First-principles data

formula & space group & system & method & remark & defect formation energy [eV] \\
\hline
CdSnWO6 & P42nm & neutral Cd vacancy, 36-atom cell, from the pure elements & PBEsol & - & 5.04 \\
Ru2PtGa3 & P4/mmm & Ga(Ru)^0 center, 24-atom supercell, elemental reference states & r²SCAN & - & 1.36 \\
SrPd2Al & P6_3/mmc & Pd(Al)^0 center, 32-atom supercell, elemental reference states & HSE06 & doubtful: it includes the strain energy of another functional's geometry & 1.02 \\
Ti3AgS6 & P-31c & neutral Ag-on-Ti antisite (site 1 of 2), 40-atom cell, from the pure elements & HSE06 & doubtful: it includes the strain energy of another functional's geometry & 5.93 \\
TiMo3Te8 & Pmm2 & V(Mo)^0 center (site 3 of 3), 24-atom supercell, elemental reference states & r2SCAN+rVV10 & - & 2.02 \\
Y2VIr3 & R-3m & v(V)^0 center, 24-atom supercell, elemental reference states & r²SCAN & - & 2.17 \\
SrSiV2O8 & P-3 & Cu(i)^0 center, 36-atom supercell, elemental reference states & r2SCAN+D3(BJ) & - & 1.87 \\
Sc3Ni4P4 & C2/m & neutral P vacancy (6-fold site), 33-atom cell, from the pure elements & MACE-MPA-0 (machine-learned potential) & - & 2.97 \\